At the r2SCAN+rVV10 level, CsMnP2S7 in No. 5 shows a mean atoms-in-molecules (AIM) basin volume for Cs of 37.1 Å3, a mean atoms-in-molecules (AIM) basin volume for Mn of 10.3 Å3, a mean atoms-in-molecules (AIM) basin volume for P of 9.9 Å3 and a mean atoms-in-molecules (AIM) basin volume for S of 29.5 Å3.
According to r2SCAN+U+rVV10, C3H8MnN2O6 in Pna21 has a closest N–H contact distance of 1.02 angstrom, a closest H–C contact distance of 1.10 angstrom, a closest C–O contact distance of 1.25 angstrom and a closest Mn–O contact distance of 2.17 angstrom.